DFT results

According to r²SCAN+rVV10, (Mg, Mo)-codoped w-AlN with Mg on 12.5% and Mo on 4.17% of cation sites (zero stress, one Al40Mg6Mo2N48 special quasirandom structure (SQS)) has an effective coordination number (ECN) of Al of 3.9, an average bond distance of Al to its bonded neighbors of 1.888 Å, an effective coordination number (ECN) of Mg of 3.9, an average bond distance of Mg to its bonded neighbors of 2.045 Å, an effective coordination number (ECN) of Mo of 3.9 and an average bond distance of Mo to its bonded neighbors of 1.867 Å. At the r²SCAN+rVV10 level, wurtzite AlN:Si with 6.25% cation-site substitution and 2.08% of cation sites vacant for charge compensation ((0001)-oriented film at +3% biaxial strain, single Al44Si3N48 special quasirandom structure) shows an effective coordination number (ECN) of Al of 4.0, an average bond distance of Al to its bonded neighbors of 1.913 Å, an effective coordination number (ECN) of Si of 3.9, an average bond distance of Si to its bonded neighbors of 1.786 Å, an effective coordination number (ECN) of N of 3.9 and an average bond distance of N to its bonded neighbors of 1.902 Å. At the r²SCAN+rVV10 level, wurtzite AlN with Cr on 8.33% of the cation sites (stress-free, one quasi-random Al44Cr4N48 cell) shows an effective coordination number (ECN) of Al of 4.0, an average bond distance of Al to its bonded neighbors of 1.890 Å, an effective coordination number (ECN) of Cr of 4.0, an average bond distance of Cr to its bonded neighbors of 1.967 Å, an effective coordination number (ECN) of N of 4.0 and an average bond distance of N to its bonded neighbors of 1.895 Å. At the r²SCAN+rVV10 level, wurtzite AlN alloyed with La at 16.7% of cation sites, with La filling contiguous (0001) planes in turn (Al40La8N48 cell at its equilibrium lattice parameters) shows an effective coordination number (ECN) of Al of 3.9, an average bond distance of Al to its bonded neighbors of 1.919 Å, an effective coordination number (ECN) of La of 3.7, an average bond distance of La to its bonded neighbors of 2.258 Å, an effective coordination number (ECN) of N of 3.6 and an average bond distance of N to its bonded neighbors of 1.937 Å. At the r²SCAN+rVV10 level, wurtzite AlN doped with 41.7% Y on the cation sites (zero stress, one Al28Y20N48 special quasirandom structure (SQS)) shows an effective coordination number (ECN) of Al of 3.9, an average bond distance of Al to its bonded neighbors of 1.929 Å, an effective coordination number (ECN) of Y of 4.0, an average bond distance of Y to its bonded neighbors of 2.233 Å, an effective coordination number (ECN) of N of 3.4 and an average bond distance of N to its bonded neighbors of 1.995 Å. According to r²SCAN+rVV10, rock salt AlN (at its own relaxed lattice constants) has an effective coordination number (ECN) of Al of 6.0, an average bond distance of Al to its bonded neighbors of 2.017 Å, an effective coordination number (ECN) of N of 6.0 and an average bond distance of N to its bonded neighbors of 2.017 Å. At the r²SCAN+rVV10 level, AlN with 16.7% cation-site Gd doping in the layered-hexagonal (h-BN-type) phase, layers held planar (lattice-matched in plane to wurtzite (0001), biaxially strained by -3%, one SQS supercell (Al40Gd8N48)) shows an effective coordination number (ECN) of Al of 3.4, an average bond distance of Al to its bonded neighbors of 1.843 Å, an effective coordination number (ECN) of Gd of 3.9, an average bond distance of Gd to its bonded neighbors of 2.273 Å, an effective coordination number (ECN) of N of 3.0 and an average bond distance of N to its bonded neighbors of 1.853 Å. According to r²SCAN+rVV10, zinc blende AlN doped with 4.17% Cr on the cation sites (zero stress, one Al46Cr2N48 special quasirandom structure (SQS)) has an effective coordination number (ECN) of Al of 4.0, an average bond distance of Al to its bonded neighbors of 1.891 Å, an effective coordination number (ECN) of Cr of 4.0, an average bond distance of Cr to its bonded neighbors of 1.957 Å, an effective coordination number (ECN) of N of 4.0 and an average bond distance of N to its bonded neighbors of 1.893 Å.